According to LAK, V5B2Pb (I4/mcm) has an average DOS within approximately ±0.4 eV of the Fermi level of 0.561 states/eV per atom. According to PBE, CSi2 (P3m1) has an average DOS within approximately ±0.4 eV of the Fermi level of 0.181 states/eV per atom. According to PBE+D3(BJ), an As dopant on a S site (next to 3 Zr) in ZrVS4 (P-6m2) (under +1% of biaxial strain in the (0001) plane, 1 in 16) has an average DOS within approximately ±0.4 eV of the Fermi level of 0.559 states/eV per atom, a spin polarization around the Fermi energy of -13.66 %, a M_tot per cell of 3.258 μB and a largest atomic spin magnetic moment of 0.706 μB. At the r2SCAN level, a neutral Be monovacancy (site 3 of 3) in ordered Be5Hf0.5Zr0.5 (P6/mmm) (36-atom cell) shows an average DOS within approximately ±0.4 eV of the Fermi level of 0.273 states/eV per atom. At the PBEsol level, TiTa2NbO8 (Imm2) shows an average DOS within approximately ±0.4 eV of the Fermi level of 0.499 states/eV per atom and a spin polarization around the Fermi energy of 10.04 %. According to RPBE+D3, La6GaAs (P4/mmm) has an average DOS within approximately ±0.4 eV of the Fermi level of 1.193 states/eV per atom. According to GFN1-xTB (tight binding), a B dopant on a C site in Si2CGe (Pmn21) (12.5% B) has an average DOS within approximately ±0.4 eV of the Fermi level of 0.072 states/eV per atom. At the PBE level, Si8CGe7 (Amm2) shows an average DOS within approximately ±0.4 eV of the Fermi level of 0.063 states/eV per atom. According to r2SCAN+rVV10, hafnium (Cmcm) has an average DOS within approximately ±0.4 eV of the Fermi level of 0.775 states/eV per atom. According to PBE, ZrMoN2 (P-6m2) has an average DOS within approximately ±0.4 eV of the Fermi level of 0.519 states/eV per atom. At the vdW-DF level, MoVS3Se (P3m1) shows an average DOS within approximately ±0.4 eV of the Fermi level of 0.245 states/eV per atom, a spin polarization around the Fermi energy of -18.19 % and a largest atomic spin magnetic moment of 0.813 μB. At the PBEsol level, a neutral N monovacancy in hafnium nitride (P63/mmc) (under +1% of biaxial strain in the (0001) plane, 36-atom cell) shows an average DOS within approximately ±0.4 eV of the Fermi level of 0.256 states/eV per atom. At the PBEsol level, BaSrBi6 (P4/mmm) shows an average DOS within approximately ±0.4 eV of the Fermi level of 0.546 states/eV per atom. At the r2SCAN level, a neutral Sn antisite on the Ge site (next to 1 Si and 3 Sn) in ordered Sn0.5Ge0.25Si0.25 (P3m1) (32-atom cell) shows an average DOS within approximately ±0.4 eV of the Fermi level of 0.110 states/eV per atom. According to r2SCAN, a neutral Li interstitial in Bi2RuFeO6 (R3) (30-atom cell) (remark: not the ground state) has an average DOS within approximately ±0.4 eV of the Fermi level of 0.308 states/eV per atom, a spin polarization around the Fermi energy of -44.10 %, a M_tot per cell of 14.78 μB and a largest atomic spin magnetic moment of 3.654 μB. At the LAK level, a neutral Nb antisite on the Ti site (site 1 of 2) in Ti2NbMoN4 (P3m1) (32-atom cell) shows an average DOS within approximately ±0.4 eV of the Fermi level of 0.401 states/eV per atom, a spin polarization around the Fermi energy of -10.98 %, a M_tot per cell of 3.17 μB and a largest atomic spin magnetic moment of 0.404 μB.